Calculated properties

crystal, case, method, remark, result
amorphous In-Ga-Zn oxide (In:Ga:Zn = 3:1:2), "O atom (neighbours Ga at 1.83 Å (which has 5 O), In at 2.08 Å (5 O), In at 2.11 Å (6 O)), defect-free, quenched sample 2, 1 eV broadening, energy scale calibrated to ZnO's measured peak", r2SCAN with half a core hole, such values missed their lab check; a learned potential made the glass, "E_onset (O K-edge, σ = 0.25 Mb) 532.14 eV; E_centroid (O K-edge XAS, 528–548 eV) 539.21 eV; energy of the 1st of 4 peaks in the oxygen K-edge X-ray absorption spectrum 534.1 eV; E_peak (O K-edge XAS, 2nd of 4 peaks) 536.2 eV; position of the 3rd of 4 oxygen K-edge X-ray absorption peaks 540.7 eV; energy position of peak 4 of 4 in the O K-edge X-ray absorption near-edge structure 545.8 eV"
InGaZnO4 in the amorphous state, "O atom (neighbours Ga at 1.93 Å (which has 5 O), In at 2.05 Å (5 O), In at 2.10 Å (6 O), Zn at 2.34 Å (5 O)), pristine, quenched model 1, 1 eV broadening, energies calibrated against the measured ZnO peak", r2SCAN with a full core hole, such values missed their lab check; a learned potential made the glass, "E_onset (O K-edge, σ = 0.25 Mb) 532.00 eV; E_centroid (O K-edge XAS, 528–548 eV) 538.82 eV; energy of the 1st of 2 peaks in the oxygen K-edge X-ray absorption spectrum 533.7 eV; E_peak (O K-edge XAS, 2nd of 2 peaks) 540.2 eV"
"amorphous mixed oxide of indium, gallium and zinc in the atomic proportions 1:1:2", "O atom (of a hydroxyl; neighbours Ga at 1.88 Å (which has 4 O), Zn at 2.04 Å (4 O); H at 0.981 Å; 0.98 Å from the defect) at interstitial H (charge +1; as a hydroxyl; nearest metals Ga at 2.3 Å, Zn at 2.4 Å, Ga at 2.7 Å, Zn at 2.9 Å and Ga at 3.6 Å), convolved with a 1 eV broadening function, energies calibrated on the observed peak of ZnO", r2SCAN with a full core hole, such values missed their lab check; a learned potential made the glass, "E_onset (O K-edge, σ = 0.25 Mb) 533.74 eV; E_centroid (O K-edge XAS, 528–548 eV) 539.27 eV; energy of the 1st of 2 peaks in the oxygen K-edge X-ray absorption spectrum 536.4 eV; E_peak (O K-edge XAS, 2nd of 2 peaks) 539.0 eV"
"amorphous mixed oxide of indium, gallium and zinc in the atomic proportions 1:3:6", "O atom (neighbours Ga at 1.87 Å (which has 4 O), Zn at 1.96 Å (4 O), In at 2.17 Å (6 O), Zn at 2.24 Å (5 O)), pristine, quenched model 3, 1 eV broadening, energies calibrated against the measured ZnO peak", r2SCAN with a full core hole, such values missed their lab check; a learned potential made the glass, "E_onset (O K-edge, σ = 0.25 Mb) 532.12 eV; E_centroid (O K-edge XAS, 528–548 eV) 538.71 eV; energy of the 1st of 2 peaks in the oxygen K-edge X-ray absorption spectrum 534.7 eV; E_peak (O K-edge XAS, 2nd of 2 peaks) 538.9 eV"
amorphous oxide of In and Zn in the atomic ratio 1:3, "O atom (neighbours Zn at 1.88 Å (which has 4 O), Zn at 1.91 Å (4 O), Zn at 1.96 Å (4 O)), pristine, quenched model 1, 1 eV broadening, energies calibrated against the measured ZnO peak", LAK with a full core hole on r2SCAN geometries, such values missed their lab check; a learned potential made the glass, "E_onset (O K-edge, σ = 0.25 Mb) 531.55 eV; E_centroid (O K-edge XAS, 528–548 eV) 538.69 eV; energy of the 1st of 2 peaks in the oxygen K-edge X-ray absorption spectrum 533.8 eV; E_peak (O K-edge XAS, 2nd of 2 peaks) 537.1 eV"
"amorphous mixed oxide of indium, gallium and zinc in the atomic proportions 5:1:3", "O atom (neighbours Zn at 1.90 Å (which has 5 O), In at 2.02 Å (5 O), In at 2.14 Å (6 O)), pristine, quenched model 4, 1 eV broadening, energies calibrated against the measured ZnO peak", LAK with a full core hole on r2SCAN geometries, such values missed their lab check; a learned potential made the glass, "E_onset (O K-edge, σ = 0.25 Mb) 530.92 eV; E_centroid (O K-edge XAS, 528–548 eV) 538.65 eV; energy of the 1st of 4 peaks in the oxygen K-edge X-ray absorption spectrum 532.2 eV; E_peak (O K-edge XAS, 2nd of 4 peaks) 534.3 eV; position of the 3rd of 4 oxygen K-edge X-ray absorption peaks 537.0 eV; energy position of peak 4 of 4 in the O K-edge X-ray absorption near-edge structure 545.1 eV"
Ga2O3 in the amorphous state, "O atom (neighbours Ga at 1.83 Å (which has 4 O), Ga at 1.88 Å (4 O), Ga at 2.01 Å (5 O)), pristine, quenched model 4, 1 eV broadening, energies calibrated against the measured ZnO peak", r2SCAN with half a core hole, such values missed their lab check; a learned potential made the glass, "E_onset (O K-edge, σ = 0.25 Mb) 532.91 eV; E_centroid (O K-edge XAS, 528–548 eV) 539.11 eV; energy of the 1st of 3 peaks in the oxygen K-edge X-ray absorption spectrum 534.9 eV; E_peak (O K-edge XAS, 2nd of 3 peaks) 538.5 eV; position of the 3rd of 3 oxygen K-edge X-ray absorption peaks 541.1 eV"
amorphous In-Ga-Zn oxide (In:Ga:Zn = 4:1:1), "O atom (neighbours Ga at 1.85 Å (which has 5 O), In at 2.07 Å (6 O), In at 2.17 Å (6 O)), defect-free, quenched sample 4, 1 eV broadening, energy scale calibrated to ZnO's measured peak", LAK with a full core hole on r2SCAN geometries, such values missed their lab check; a learned potential made the glass, "E_onset (O K-edge, σ = 0.25 Mb) 532.32 eV; E_centroid (O K-edge XAS, 528–548 eV) 538.47 eV; energy of the 1st of 2 peaks in the oxygen K-edge X-ray absorption spectrum 534.0 eV; E_peak (O K-edge XAS, 2nd of 2 peaks) 538.7 eV"
In2O3 in the amorphous state, "O atom (neighbours In at 2.13 Å (which has 5 O), In at 2.24 Å (5 O), In at 2.29 Å (5 O), In at 2.52 Å (6 O); 2.71 Å from the defect) at an O vacancy (charge +2; the missing O was bonded to 3 In; nearest metals In at 2.2 Å, In at 2.4 Å, In at 2.6 Å, In at 3.2 Å and In at 3.6 Å), convolved with a 1 eV broadening function, energies calibrated on the observed peak of ZnO", r2SCAN with half a core hole, such values missed their lab check; a learned potential made the glass, "E_onset (O K-edge, σ = 0.25 Mb) 530.87 eV; E_centroid (O K-edge XAS, 528–548 eV) 537.85 eV; energy of the 1st of 5 peaks in the oxygen K-edge X-ray absorption spectrum 532.6 eV; E_peak (O K-edge XAS, 2nd of 5 peaks) 535.6 eV; position of the 3rd of 5 oxygen K-edge X-ray absorption peaks 537.8 eV; energy position of peak 4 of 5 in the O K-edge X-ray absorption near-edge structure 544.3 eV"
"amorphous mixed oxide of indium, gallium and zinc in the atomic proportions 4:2:3", "O atom (neighbours Ga at 1.86 Å (which has 4 O), In at 2.10 Å (6 O), In at 2.11 Å (6 O)), quenched configuration 3, free of defects, after an energy-lowering rearrangement, broadening width 1 eV, measured ZnO peak used as the energy calibration standard", LAK with a full core hole on r2SCAN geometries, such values missed their lab check; a learned potential made the glass, "E_onset (O K-edge, σ = 0.25 Mb) 531.63 eV; E_centroid (O K-edge XAS, 528–548 eV) 538.36 eV; energy of the 1st of 3 peaks in the oxygen K-edge X-ray absorption spectrum 533.4 eV; E_peak (O K-edge XAS, 2nd of 3 peaks) 536.8 eV; position of the 3rd of 3 oxygen K-edge X-ray absorption peaks 538.9 eV"